Q: What does LAK give for PdNiRh4La2B2 in I4/mmm (remark: doubtful: it includes the strain energy of another functional's geometry)?
A: The enthalpy of mixing ΔH_mix from the P4/mmm end members LaRh2NiB and LaRh2PdB is -0.146 meV/atom.